First-principles data

At the PET-MAD-S 1.6 (machine-learned potential) level, AlGa$_{2}$RuSc$_{3}$Zn$_{2}$ [Amm2] shows a bulk elastic modulus of 84 GPa. According to MS-PBEl, Tl incorporated on the In sublattice in GeIn$_{4}$La$_{3}$ [I4/mcm] (1 out of 16) (remark: doubtful: the cells may differ in a second way, such as a distortion that only some of them made, so their differences needn't come from the stated change) has an average DOS within approximately ±0.4 eV of the Fermi level of 0.612 states/eV per atom. According to BEEF-vdW, Mg$_{4}$Pd$_{7}$PtZr$_{4}$ [Cm] has a V/N of 18.5 Å3/atom. At the DD-r²SCANH level, a neutral I vacancy (site 1 of 3) in I$_{5}$LiNa$_{4}$ [Immm] (50-atom simulation cell) shows a calculated largest energy gap near the Fermi level of 3.704 eV, a calculated occupied-unoccupied gap of 1.788 eV, a total magnetic moment per cell of 1 μB and a largest single-site spin moment (m$_{max}$) of 0.011 μB. At the WC level, MgP$_{2}$Pd$_{5}$Y [P4/mmm] shows a formation enthalpy of -0.91 eV atom⁻¹. At the GGA-PBEsol level, Au$_{3}$Cu$_{13}$ [Amm2] shows an average DOS within approximately ±0.4 eV of the Fermi level of 0.296 states/eV per atom. At the r²SCAN level, Ba$_{3}$LaO$_{8}$RuZn [Amm2] shows a formation enthalpy of -2.58 eV atom⁻¹. At the WC level, Se incorporated on the Sb sublattice in BiLaSbY [R3m] (1 out of 7) (remark: doubtful: it includes the strain energy of another functional's geometry) shows a substitutional energy of -1.69 eV. At the r²SCAN level, the (110) FeGe$_{2}$NaO$_{6}$ pyroxene surface (13.1 Å thick film) (remark: not the ground state) shows a largest single-site spin moment (m$_{max}$) of 4.026 μB. At the r²SCAN level, Au$_{2}$CoGa$_{2}$ [P3m1] shows a V/N of 16.9 Å3/atom. According to HSE, Sb incorporated on the Bi sublattice in BiLuO$_{3}$ [R3c] (x_Sb = 12.5%) has a calculated largest energy gap near the Fermi level of 4.278 eV and a calculated occupied-unoccupied gap of 4.278 eV. At the r²SCAN level, a neutral O interstitial in MgSc2MoO6 [R3] (40-atom cell) shows a maximum host-atom displacement Δr$_{max}$ of 0.399 Å. At the GGA-PBEsol level, Pd incorporated on the Ru sublattice (site 1 of 2) in Al$_{4}$CoNiRu$_{2}$ [P4/mmm] (1 out of 8) shows a length of lattice vector a of 4.130 Å, a unit-cell edge length c of 5.819 Å, a mean distance between the dopant and its 8 nearest neighbours of 2.582 Å and a volumetric strain based on volume per atom of 0.535 %. At the HSE level, Pd incorporated on the Cd sublattice in hexagonal cadmium(II) selenide (1 out of 18) shows a total magnetic moment per cell of 2 μB and a largest single-site spin moment (m$_{max}$) of 0.955 μB. At the PBEsol+D3(BJ) level, the (110) surface of In5S7 [C2/m] (3.6 Å film) shows an average DOS within approximately ±0.2 eV of the Fermi level of 0.405 states/eV per atom. At the GGA-PBEsol level, W2MoCrC3N [P1] shows a crystal density of 12.13 g/cm³, a mean NN distance of 2.109 Å, a length of lattice vector a of 4.913 Å, a length of lattice vector b of 4.914 Å, a unit-cell edge length c of 11.11 Å and a mean bond length at the N site for 6-fold coordination of 2.146 Å. At the GGA-PBEsol level, the (11$\bar{2}$0) MgPb$_{2}$S$_{2}$Se surface [P3m1] (6.1 Å thick film) shows an E$_{vac}$ − E$_{VBM}$ of 4.62 eV. According to MS-B86bl, W incorporated on the Mo sublattice in MoSiZr [Pnma] (x_W = 25%) has an average DOS within approximately ±0.4 eV of the Fermi level of 0.441 states/eV per atom. According to SOGGA, a freestanding sheet of Bi$_{2}$In$_{2}$Sb$_{2}$Te$_{9}$ [C2/m] (1-layer slab) has an electron affinity of 4.66 eV. At the GGA-PBEsol level, Al$_{2}$Co$_{3}$Cu$_{2}$ [R3m] shows an average DOS within approximately ±0.4 eV of the Fermi level of 0.814 states/eV per atom, a spin polarization near the Fermi level of -44.88 % and a largest single-site spin moment (m$_{max}$) of 1.690 μB. At the r²SCAN+D3(BJ) level, MoSe$_{8}$TaW$_{2}$ [Cm] shows a length of lattice vector a of 26.52 Å, a length of lattice vector b of 3.341 Å and a unit-cell edge length c of 5.784 Å. According to GGA-PBEsol, Ni$_{2}$RhSc$_{3}$ [P4/mmm] has an average DOS within approximately ±0.2 eV of the Fermi level of 0.529 states/eV per atom, a VRH shear modulus G of 52.73 GPa, a VRH Young's modulus of 139.3 GPa, an elastic constant C$_{11}$ of 198.3 GPa, an elastic constant C$_{12}$ of 94.44 GPa and an elastic constant C$_{13}$ of 96.84 GPa. At the HSE level, Cd$_{2}$InNaS$_{4}$ [I$\bar{4}$2m] shows a calculated E$_{g}$^dir of 2.522 eV and a hole eff. mass (directional harmonic avg.) of 0.551 m_0. At the rVV10 level, PdSe$_{4}$Sn [P2/m] shows a bulk elastic modulus of 50 GPa. At the MACE-MPA-0 (machine-learned potential) level, Ba2HfZrSn4O14 [C2] shows a S-wave velocity of the polycrystalline material of 2.229 km/s and a Θ$_{D}$ (elastic) of 290.5 K. According to MS-PBEl, Ag$_{5}$MgY$_{2}$ [I4/mmm] has an average DOS within approximately ±0.4 eV of the Fermi level of 0.496 states/eV per atom. According to r²SCAN, the (010) PdTi surface [P2$_{1}$/m] (13.6 Å thick film) has an average DOS within approximately ±0.2 eV of the Fermi level of 1.188 states/eV per atom. According to PET-MAD-S 1.6 (machine-learned potential), a neutral Pt vacancy (site 3 of 5) in GeMg$_{3}$Pt$_{12}$ [P4/mmm] (32-atom cell, μ$_{i}$ = μ$_{i}$(pure element)) has a ΔE$_{f}$ of 1.45 eV. At the GGA-PBEsol level, the (100) surface of ZrTa2N [P4/nmm] (8.2 Å film) shows a work function φ of 3.59 eV. According to HSE, a neutral Ge vacancy in GeSiSn$_{2}$ [Ama2] (32-atom cell, μ$_{i}$ = μ$_{i}$(pure element)) (remark: doubtful: it includes the strain energy of another functional's geometry) has a ΔE$_{f}$ of 0.60 eV. At the PET-OMat-S (machine-learned potential) level, Al$_{4}$Co$_{5}$W [P4/mmm] shows an elastic constant C$_{44}$ of 151.8 GPa, an isotropic Poisson ratio (VRH) of 0.257, a longitudinal sound speed in the polycrystalline material of 6.465 km/s, a S-wave velocity of the polycrystalline material of 3.697 km/s and a Θ$_{D}$ (elastic) of 535.9 K. According to r²SCAN, Pt incorporated on the Pd sublattice in a sheet of FeO$_{6}$Pd$_{2}$ (1 out of 8) (remark: doubtful: the cells may be in different spin or electronic states, so their differences needn't come from the stated change) has a work function φ of 7.10 eV.